Computed values

Compound, Space group, Case, Method, Result
trigonal Sn2B2O3Te2, P3, -, r2SCAN+rVV10, volume 22.1 Å³/atom
monoclinic SrCdOsO5, C2/c, transition: Néel, "r2SCAN fit to orders, Monte Carlo", T_N from exchange constants fitted to spin-configuration energies 75 K
triclinic TaSeBr, P-1, non-spin-polarized, r2SCAN, mass per unit volume 7.39 g/cm³; cohesion energy 4.89 eV/atom
monoclinic Mg(OH)2·H2O, P2_1, -, r2SCAN+D3, volume 7.5 Å³/atom